Simulation summary

With r2SCAN + SOC, we obtain for Mg2CrTi3S8 [R-3m, no. 166] a magnetic anisotropy constant of 0.062 MJ/m³, a magnetic anisotropy energy of 0.027 meV per magnetic atom, a magnetic anisotropy field of 0.61 T, a magnetic hardness parameter of 1.10 and a bound on the energy product of 13 kJ/m³. With r2SCAN + SOC, we obtain for CrRh8 [I4/mmm] a magnetic anisotropy constant of -0.69 MJ/m³ and a magnetic anisotropy energy of -0.53 meV per magnetic atom. Calculations on Ni8Te [I4/mmm, no. 139] with r2SCAN + SOC yield a magnetic anisotropy constant of -0.62 MJ/m³ and a magnetic anisotropy energy of -0.050 meV per magnetic atom. With r2SCAN + SOC, we obtain for Sc2CrPd9 [P4/mmm, no. 123] a magnetic anisotropy constant of 0.18 MJ/m³ and a magnetic anisotropy energy of 0.21 meV per magnetic atom.